Task: estimate the HSE06 result for Ta-site Zr in RuTa3 (Pm-3n) (site fraction 1/24).
Answer: substitution energy 0.6 eV

Task: estimate the rev-vdW-DF2 result for Al-site Ga (12-fold site) in Al5RhCa (P4/mmm) (site fraction 1/20) (remark: doubtful: it includes the strain energy of another functional's geometry).
Answer: substitution energy -0.2 eV

Task: estimate the HSE06 result for N-site Cl (site 2 of 2) in Nb8CN3 (P-3m1) (site fraction 1/12).
Answer: substitution energy 5.0 eV

Q: What does PBEsol give for Ga-site Sn (site 3 of 3) in Al5Ga3P4As4 (P1) (site fraction 1/6) (remark: doubtful)?
A: The substitution energy is 1.4 eV.

Q: What does PBEsol give for Si-site Al in GaIr2Mn2Ti2Si (P-4m2) (site fraction 1/4)?
A: The substitution energy is 0.4 eV.

Task: estimate the MACE-MPA-0 (machine-learned potential) result for Se-site P (site 2 of 6) in Cd2MgSe3 (Cm) (site fraction 1/12).
Answer: substitution energy 1.4 eV

Q: What does r²SCAN give for Al-site Si in AlInMgSe4 (I-4) (site fraction 1/8)?
A: The substitution energy is 2.9 eV.

Task: estimate the PET-MAD-S 1.6 (machine-learned potential) result for Ti-site Sn in Ti2CaO4 (Cmcm) (site fraction 1/12).
Answer: substitution energy 5.5 eV

Task: estimate the HSE06 result for Al-site Pd (site 2 of 2) in D022 Al3Ta (I4/mmm) (site fraction 1/27) (remark: doubtful).
Answer: substitution energy -0.5 eV

Q: What does MACE-MPA-0 (machine-learned potential) give for Cu-site Pd in BiCuSr (P63/mmc) (site fraction 1/8)?
A: The substitution energy is -0.7 eV.

Task: estimate the HSE06 result for Ti-site Cd in NbTiBa2O6 (Fm-3m) (site fraction 1/4) (remark: doubtful: it includes the strain energy of another functional's geometry).
Answer: substitution energy 4.3 eV

Q: What does r²SCAN give for Ni-site Pt in shandite-type In2Ni3Se2 (site fraction 1/12)?
A: The substitution energy is -0.3 eV.

Q: What does r²SCAN give for Ta-site Zr in MoTa2Ti (Immm) (site fraction 1/18)?
A: The substitution energy is 0.5 eV.

Q: What does r²SCAN give for Ge-site Rh (site 2 of 2) in GeSe2 (Fdd2) (site fraction 1/12)?
A: The substitution energy is 0.9 eV.

Task: estimate the PBEsol result for Si-site Re (site 4 of 5) in 15R-SiC (R3m) (site fraction 1/35).
Answer: substitution energy 5.0 eV

Task: estimate the SG4 result for Se-site P (next to 4 Hg) in ZnHg2Se3 (P3m1) (site fraction 1/12).
Answer: substitution energy 1.1 eV

Q: What does r²SCAN+SOC give for Ge-site Si in NiBaGe (Pnma) (site fraction 1/8) (remark: doubtful: it includes the strain energy of another functional's geometry)?
A: The substitution energy is 0.1 eV.

Task: estimate the HSE06 result for Co substituting for Ni in HfNi2As2 (P-3m1) (1 in 12) (remark: doubtful: it includes the strain energy of another functional's geometry).
Answer: substitution energy 1.2 eV

Q: What does SOGGA give for Ba-site Lu in RuBa2N2 (I4/mmm) (site fraction 1/10)?
A: The substitution energy is -0.7 eV.

Q: What does HSE06 give for Nb-site vanadium (site 1 of 4) in Nb4Ta2As3P3 (Cm) (site fraction 1/12)?
A: The substitution energy is 0.7 eV.

Q: What does PBEsol give for Ga-site Ge (site 2 of 4) in AlGa4P3Sb2 (Cm) (site fraction 1/12)?
A: The substitution energy is 1.2 eV.

Q: What does r²SCAN give for Ga substituting for B in VW2B2 (P4/mbm) (1 in 12)?
A: The substitution energy is 3.0 eV.

Q: What does MS1 give for Se-site As in chalcopyrite InCuSe2 (I-42d) (site fraction 1/16) (remark: doubtful: it includes the strain energy of another functional's geometry)?
A: The substitution energy is 0.9 eV.

Task: estimate the r²SCAN+rVV10 result for Ti-site Mn in Ni3Pt3Ti2 (Pmmm) (site fraction 1/8) (remark: doubtful: it includes the strain energy of another functional's geometry).
Answer: substitution energy 0.9 eV

Q: What does r²SCAN give for Bi substituting for Sc in rock-salt ScS (Fm-3m) (1 in 27) (remark: doubtful)?
A: The substitution energy is 5.1 eV.

Task: estimate the WC result for N-site Se (site 5 of 5) in AlIn4N5 (R3m) (site fraction 1/15) (remark: doubtful: it includes the strain energy of another functional's geometry).
Answer: substitution energy 1.0 eV

Q: What does r²SCAN give for Si-site B in ZnCu2SiSe4 (Pmn21) (site fraction 1/4)?
A: The substitution energy is 1.1 eV.

Task: estimate the PBEsol result for Ag-site Zn (site 3 of 3) in CuAg3 (P4/nmm) (site fraction 1/24).
Answer: substitution energy -0.3 eV

Q: What does PBEsol give for W-site Ti (site 1 of 2) in MoW4C5 (P-6m2) (site fraction 1/16)?
A: The substitution energy is 0.2 eV.

Q: What does PET-OMAD-S (machine-learned potential) give for In-site Pb in Al2GaInSb4 (I-4) (site fraction 1/5)?
A: The substitution energy is 0.7 eV.

Q: What does SevenNet-l3i5 (machine-learned potential) give for Ta-site Ca in TaLaBa2O6 (R-3) (site fraction 1/4)?
A: The substitution energy is 8.0 eV.

Q: What does r²SCAN give for Sn substituting for Zn in PdCu6Zn (P-6m2) (1 in 6)?
A: The substitution energy is 0.4 eV.